DFT results

| compound | symmetry | system | functional | remark | result |
|---|---|---|---|---|---|
| IrO2 | P42/mnm | vacancy-mediated migration of Ca, Ir-site substitutional–vacancy pair, vacancy also on the Ir site | optB86b-vdW on r2SCAN geometries | not checked against measurements; a structure wasn't relaxed in its final electronic state; activation energies built on it missed their lab check | migration barrier in all three dimensions 4.44 eV; maximum saddle-point energy of the dopant-moving jumps, with the lowest dopant–vacancy pair as zero 1.82 eV |
| NiSi2 | Fm-3m | Al migration by the interstitial mechanism | optB86b-vdW on r2SCAN geometries | not checked against measurements | migration barrier in all three dimensions 1.36 eV; formation energy of the highest transition state for Al migration, referenced to bulk Al 4.40 eV |
| Ta2C | P-3m1 | Ca migration by the vacancy mechanism, on Ta's site, paired with a vacancy of Ta | RPBE on r2SCAN geometries | not checked against measurements; activation energies built on it missed their lab check | activation energy for migration within the (001) plane 4.20 eV; upper bound on the migration barrier for three-dimensional diffusion 6.54 eV; maximum saddle-point energy of the dopant-moving jumps, with the lowest dopant–vacancy pair as zero 2.93 eV |
| ZrSi2 | Cmcm | Cd migration by the vacancy mechanism, on Si's site, paired with a vacancy of Si, axes c < a < b | optB86b-vdW on r2SCAN geometries | not checked against measurements; activation energies built on it missed their lab check | activation energy for migration within the (010) plane 1.06 eV; upper bound on the migration barrier for three-dimensional diffusion 2.29 eV; maximum saddle-point energy of the dopant-moving jumps, with the lowest dopant–vacancy pair as zero 0.63 eV |
| Ru2Al3 | I4/mmm | vacancy-mediated migration of Mn, Ru-site substitutional–vacancy pair, vacancy also on the Ru site | r²SCAN | not checked against measurements; an upper bound; activation energies built on it missed their lab check | activation energy for migration within the (001) plane 3.28 eV; upper bound on the migration barrier for three-dimensional diffusion 6.58 eV; maximum saddle-point energy of the dopant-moving jumps, with the lowest dopant–vacancy pair as zero 2.57 eV |
| Mo2C | Pbcn | Li migration by the interstitial mechanism, axes a < c < b | PBEsol on r2SCAN geometries | not checked against measurements | migration barrier in all three dimensions 1.58 eV; formation energy of the highest transition state for Li migration, referenced to bulk Li 4.54 eV |
| diffusion of the interstitial N in bulk IrAl | - | - | GGA-PBEsol | the same calculation in r2SCAN missed its lab check | migration activation energy 0.49 eV |
| diffusion of the pair of substitutional P and a vacancy on Si sites in bulk fluorite CoSi2 | - | - | RPBE | not checked against measurements | migration activation energy 1.77 eV |